Calculated properties

bare amorphous HfO2, reaction MoO2Cl2 → MoO2Cl* + Cl* at a full inhibitor layer of aniline (bound by aniline → C6H6N* + H*; 1.7 per nm²), less one molecule per cell,, 1.19 nm² cell
functional: rev-vdW-DF2//r²SCAN+rVV10
remark: not checked against measurements; one patch of a glass that a learned potential made; the reference layer relaxed to a lower form
final-state energy with products adsorbed, relative to reactants at infinite separation: -2.43 eV